DFT results

When triclinic GaNbO₃ in P-1 is calculated with DFT (r2SCAN), the volume per atom is 13.7 A^3/atom.
When tetragonal Co₃Ni₄Cu in P4/mmm is calculated with DFT (r2SCAN), the formation enthalpy is 0.01 eV atom⁻¹.
We ran r2SCAN+rVV10 on Zr3O5Se in R-3m and found that its magnetic moment is 0.00 μB per atom.
When triclinic YNiO₃ in P1 is calculated with DFT (r2SCAN), the formation enthalpy is -2.39 eV atom⁻¹.
When orthorhombic PdHf₂O₆ in Pbcn is calculated with DFT (r2SCAN), the magnetic moment is 0.00 μB per atom.
We ran r2SCAN+U on monoclinic Ca₃Co₂O₅ in C2/m and found that its volume per atom is 12.0 A^3/atom.
We ran DFT (r2SCAN) on MnCoAs in F-43m and found that its compression modulus is 123 GPa.
When hexagonal La₃NiAlSe₇ in P6₃ is calculated with DFT (r2SCAN), the formation enthalpy is -1.76 eV atom⁻¹.